DFT results

Task: estimate the HSE06 + spin-orbit coupling result for electrons in Ba2ScO3F [#107].
Answer: Seebeck coefficient at 300 K (doping 1e+18 per cm³) -417 μV/K, Seebeck coefficient at 300 K (doping 1e+19 per cm³) -225 μV/K and Seebeck coefficient at 300 K (doping 1e+20 per cm³) -75 μV/K

Q: What does r²SCAN give for CaCu2F9 [P321]?
A: The vibrational free energy (50 K) is 51 meV/atom, the vibrational free energy (100 K) is 48 meV/atom, the vibrational free energy (200 K) is 36 meV/atom, the vibrational free energy (298 K) is 15 meV/atom, the vibrational free energy (600 K) is -90 meV/atom and the vibrational free energy (1000 K) is -286 meV/atom.